{"formula": "NbRuSb half-Heusler(1 0 0) surface", "case": "terminated by half a layer of Ru over NbSb", "xc": "r2SCAN", "surface energy σ [J/m^2]": 2.20}
{"formula": "8H-ZnS", "sg": "P63mc", "case": "(21-30) surface, ending in ZnS (out of Zn3S3) over Zn2S2 (out of Zn3S3) and Zn2S2", "xc": "r2SCAN", "surface energy σ [J/m^2]": 0.64}
{"formula": "L12 Pt3Al(1 1 0) surface", "case": "terminated by half a layer of PtAl over 2 Pt", "xc": "r2SCAN", "surface energy σ [J/m^2]": 2.00}
{"formula": "Pd3Bi(0 1 0) surface", "sg": "No. 51", "case": "terminated by half a layer of PdBi over 2 Pd", "xc": "r2SCAN", "surface energy σ [J/m^2]": 1.22}